[rev-vdW-DF2] CH3OH* + O* → CH3O* + OH* step on the (10-11) surface of Ru (remark: this method missed its lab check): transition-state energy relative to the separately adsorbed reactants = 0.27 eV
[r²SCAN+rVV10//rev-vdW-DF2] surface reaction between MoO2Cl2* and AlH3* giving AlH3Cl* and MoO2Cl* on molybdenum (110) (remark: the same calculation in rev-vdW-DF2 missed its lab check; only an estimate, as no saddle converged): transition-state energy relative to the separately adsorbed reactants = 1.69 eV
[r²SCAN+rVV10//rev-vdW-DF2] reaction Rh(Cp)* + O* → Rh* + cyclo[CH(O)CHCHCHCH]* on Rh(111) (remark: the same calculation in rev-vdW-DF2 missed its lab check; the saddle is only one stage's, and another may be higher; DFT didn't follow the whole path; the slab's lower magnetic state isn't used): transition-state energy relative to the separately adsorbed reactants = 2.29 eV
[r²SCAN+rVV10//rev-vdW-DF2] CH2CC* + O* → CHCC* + OH* step on the (211) surface of Ir (remark: the same calculation in rev-vdW-DF2 missed its lab check): transition-state energy relative to the separately adsorbed reactants = 2.22 eV
[RPBE//rev-vdW-DF2] reaction H2O* + O* → 2 OH* on Si-terminated tetragonal MoSi2(112) (remark: a lower minimum lies just before the saddle; the top lies below the separated reactants or products): transition-state energy relative to the separately adsorbed reactants = -0.19 eV
[RPBE//rev-vdW-DF2] the reaction Al(CH3)3Cl* + TiCpCl2* → Ti(CH3)CpCl2* + Al(CH3)2Cl* on Al-terminated γ-TiAl(110) (remark: may include the slab's own magnetism; a lower minimum lies just before the saddle; only an estimate, as no saddle converged): transition-state energy relative to the separately adsorbed reactants = 1.13 eV
[optB88-vdW//rev-vdW-DF2] reaction Ti(N(CH3)2)4* + H* → Ti(N(CH3)2)3* + HN(CH3)2* on Si-terminated C54-TiSi2(111) (remark: the same calculation in rev-vdW-DF2 missed its lab check; a lower path, on which other bonds change too, may exist; the barrier may be far too high, as the path may not begin at the reactant's lowest pose; only an estimate, as no saddle converged): transition-state energy relative to the separately adsorbed reactants = 1.26 eV